Computed values

Calculations on the (111) surface of Bi2WO6 (bismuth tungstate) (space group Aea2) with r2SCAN+rVV10 yield a surface energy of 0.87 J/m2.
Calculations on RbSn3 (space group P63/mmc) with r2SCAN meta-GGA yield a shear modulus of 6 GPa and a Young's modulus of elasticity of 16 GPa.